Simulation summary

gaseous TiOCl, name: chlorooxotitanium / binary-encounter-Bethe (BEB) theory on G0W0 levels//ωB97X-D3(BJ) (remark: not checked against measurements) / total electron-impact ionization cross section Q_ion(10 eV) 0.0593 Å² / total electron-impact ionization cross section Q_ion(12 eV) 0.338 Å² / total electron-impact ionization cross section Q_ion(15 eV) 1.80 Å² / total electron-impact ionization cross section Q_ion(20 eV) 3.91 Å² / total electron-impact ionization cross section Q_ion(30 eV) 6.54 Å² / total electron-impact ionization cross section Q_ion(50 eV) 8.66 Å²
gaseous GeH3I, name: iodogermane / binary-encounter-Bethe (BEB) theory on G0W0 levels//ωB97X-D3(BJ) (remark: not checked against measurements) / total electron-impact ionization cross section Q_ion(10 eV) 0.0496 Å² / total electron-impact ionization cross section Q_ion(12 eV) 0.941 Å² / total electron-impact ionization cross section Q_ion(15 eV) 2.85 Å² / total electron-impact ionization cross section Q_ion(20 eV) 5.59 Å² / total electron-impact ionization cross section Q_ion(30 eV) 8.81 Å² / total electron-impact ionization cross section Q_ion(50 eV) 10.5 Å²
gaseous ZnEt2(NH3), name: amminediethylzinc / binary-encounter-Bethe (BEB) theory on G0W0 levels//ωB97X-D3(BJ) (remark: not checked against measurements) / total electron-impact ionization cross section Q_ion(10 eV) 0.463 Å² / total electron-impact ionization cross section Q_ion(12 eV) 1.14 Å² / total electron-impact ionization cross section Q_ion(15 eV) 3.21 Å² / total electron-impact ionization cross section Q_ion(20 eV) 7.22 Å² / total electron-impact ionization cross section Q_ion(30 eV) 13.1 Å² / total electron-impact ionization cross section Q_ion(50 eV) 18.0 Å²
gaseous CuI, name: copper monoiodide / binary-encounter-Bethe (BEB) theory on G0W0 levels//ωB97X-D3(BJ) (remark: not checked against measurements) / total electron-impact ionization cross section Q_ion(10 eV) 0.338 Å² / total electron-impact ionization cross section Q_ion(12 eV) 1.19 Å² / total electron-impact ionization cross section Q_ion(15 eV) 2.57 Å² / total electron-impact ionization cross section Q_ion(20 eV) 4.31 Å² / total electron-impact ionization cross section Q_ion(30 eV) 6.63 Å² / total electron-impact ionization cross section Q_ion(50 eV) 8.40 Å²
gaseous NEtMe2, name: ethyldimethylamine / binary-encounter-Bethe (BEB) theory on G0W0 levels//ωB97X-D3(BJ) (remark: not checked against measurements) / total electron-impact ionization cross section Q_ion(10 eV) 0.216 Å² / total electron-impact ionization cross section Q_ion(12 eV) 0.525 Å² / total electron-impact ionization cross section Q_ion(15 eV) 1.73 Å² / total electron-impact ionization cross section Q_ion(20 eV) 4.93 Å² / total electron-impact ionization cross section Q_ion(30 eV) 9.76 Å² / total electron-impact ionization cross section Q_ion(50 eV) 13.7 Å²
gaseous GeMe(OMe), name: methoxo(methyl)germanium / binary-encounter-Bethe (BEB) theory on G0W0 levels//ωB97X-D3(BJ) (remark: not checked against measurements) / total electron-impact ionization cross section Q_ion(10 eV) 0.269 Å² / total electron-impact ionization cross section Q_ion(12 eV) 0.847 Å² / total electron-impact ionization cross section Q_ion(15 eV) 2.08 Å² / total electron-impact ionization cross section Q_ion(20 eV) 4.77 Å² / total electron-impact ionization cross section Q_ion(30 eV) 8.50 Å² / total electron-impact ionization cross section Q_ion(50 eV) 11.4 Å²
gaseous TeCl(OiPr), name: chloro(isopropoxo)tellurium / binary-encounter-Bethe (BEB) theory on G0W0 levels//ωB97X-D3(BJ) (remark: not checked against measurements) / total electron-impact ionization cross section Q_ion(10 eV) 0.482 Å² / total electron-impact ionization cross section Q_ion(12 eV) 1.18 Å² / total electron-impact ionization cross section Q_ion(15 eV) 3.39 Å² / total electron-impact ionization cross section Q_ion(20 eV) 7.69 Å² / total electron-impact ionization cross section Q_ion(30 eV) 13.6 Å² / total electron-impact ionization cross section Q_ion(50 eV) 18.2 Å²
gaseous VH4, name: vanadium tetrahydride / binary-encounter-Bethe (BEB) theory on Hartree-Fock orbitals with an ωB97M-V threshold (remark: not checked against measurements) / total electron-impact ionization cross section Q_ion(10 eV) 0.0135 Å² / total electron-impact ionization cross section Q_ion(12 eV) 0.0902 Å²
gaseous MoCl5(SMe), name: pentachloro(methanethiolato)molybdenum / binary-encounter-Bethe (BEB) theory on G0W0 levels//ωB97X-D3(BJ) (remark: not checked against measurements; spin-contaminated) / total electron-impact ionization cross section Q_ion(10 eV) 0.0465 Å² / total electron-impact ionization cross section Q_ion(12 eV) 1.00 Å² / total electron-impact ionization cross section Q_ion(15 eV) 4.95 Å² / total electron-impact ionization cross section Q_ion(20 eV) 12.3 Å² / total electron-impact ionization cross section Q_ion(30 eV) 21.7 Å² / total electron-impact ionization cross section Q_ion(50 eV) 28.7 Å²
gaseous La(OH)(OiPr)2, name: hydroxodiisopropoxolanthanum / binary-encounter-Bethe (BEB) theory on G0W0 levels//ωB97X-D3(BJ) (remark: not checked against measurements) / total electron-impact ionization cross section Q_ion(10 eV) 0.272 Å² / total electron-impact ionization cross section Q_ion(12 eV) 1.43 Å² / total electron-impact ionization cross section Q_ion(15 eV) 4.60 Å² / total electron-impact ionization cross section Q_ion(20 eV) 11.1 Å² / total electron-impact ionization cross section Q_ion(30 eV) 20.3 Å² / total electron-impact ionization cross section Q_ion(50 eV) 28.2 Å²
gaseous InMe2(dmp), name: (3-dimethylaminopropyl)dimethylindium (DADI) / binary-encounter-Bethe (BEB) theory on G0W0 levels//ωB97X-D3(BJ) (remark: not checked against measurements) / total electron-impact ionization cross section Q_ion(10 eV) 0.665 Å² / total electron-impact ionization cross section Q_ion(12 eV) 1.70 Å² / total electron-impact ionization cross section Q_ion(15 eV) 4.72 Å² / total electron-impact ionization cross section Q_ion(20 eV) 10.9 Å² / total electron-impact ionization cross section Q_ion(30 eV) 20.0 Å² / total electron-impact ionization cross section Q_ion(50 eV) 27.3 Å²
gaseous TeH(SH), name: hydrido(sulfanyl)tellurium / binary-encounter-Bethe (BEB) theory on G0W0 levels//ωB97X-D3(BJ) (remark: not checked against measurements) / total electron-impact ionization cross section Q_ion(10 eV) 0.397 Å² / total electron-impact ionization cross section Q_ion(12 eV) 1.40 Å² / total electron-impact ionization cross section Q_ion(15 eV) 3.23 Å² / total electron-impact ionization cross section Q_ion(20 eV) 5.82 Å² / total electron-impact ionization cross section Q_ion(30 eV) 8.84 Å² / total electron-impact ionization cross section Q_ion(50 eV) 10.4 Å²
gaseous Hf(SiH3)(OMe)3, name: trimethoxo(silyl)hafnium / binary-encounter-Bethe (BEB) theory on G0W0 levels//ωB97X-D3(BJ) (remark: not checked against measurements) / total electron-impact ionization cross section Q_ion(10 eV) 0.337 Å² / total electron-impact ionization cross section Q_ion(12 eV) 1.43 Å² / total electron-impact ionization cross section Q_ion(15 eV) 4.17 Å² / total electron-impact ionization cross section Q_ion(20 eV) 9.49 Å² / total electron-impact ionization cross section Q_ion(30 eV) 16.9 Å² / total electron-impact ionization cross section Q_ion(50 eV) 22.8 Å²
gaseous CF2=CFCH=CH2, name: 1,1,2-trifluoro-1,3-butadiene / binary-encounter-Bethe (BEB) theory on G0W0 levels//ωB97X-D3(BJ) (remark: not checked against measurements) / total electron-impact ionization cross section Q_ion(10 eV) 0.0763 Å² / total electron-impact ionization cross section Q_ion(12 eV) 0.330 Å² / total electron-impact ionization cross section Q_ion(15 eV) 0.961 Å² / total electron-impact ionization cross section Q_ion(20 eV) 2.67 Å² / total electron-impact ionization cross section Q_ion(30 eV) 6.22 Å² / total electron-impact ionization cross section Q_ion(50 eV) 9.84 Å²
gaseous SiPhF2, name: difluoro(phenyl)silicon / binary-encounter-Bethe (BEB) theory on G0W0 levels//ωB97X-D3(BJ) (remark: not checked against measurements) / total electron-impact ionization cross section Q_ion(10 eV) 0.181 Å² / total electron-impact ionization cross section Q_ion(12 eV) 0.954 Å² / total electron-impact ionization cross section Q_ion(15 eV) 2.53 Å² / total electron-impact ionization cross section Q_ion(20 eV) 6.07 Å² / total electron-impact ionization cross section Q_ion(30 eV) 11.8 Å² / total electron-impact ionization cross section Q_ion(50 eV) 16.8 Å²
gaseous GaMe2(SiMe3), name: dimethyl(trimethylsilyl)gallium / binary-encounter-Bethe (BEB) theory on G0W0 levels//ωB97X-D3(BJ) (remark: not checked against measurements) / total electron-impact ionization cross section Q_ion(10 eV) 0.366 Å² / total electron-impact ionization cross section Q_ion(12 eV) 1.32 Å² / total electron-impact ionization cross section Q_ion(15 eV) 3.82 Å² / total electron-impact ionization cross section Q_ion(20 eV) 9.54 Å² / total electron-impact ionization cross section Q_ion(30 eV) 17.2 Å² / total electron-impact ionization cross section Q_ion(50 eV) 22.8 Å²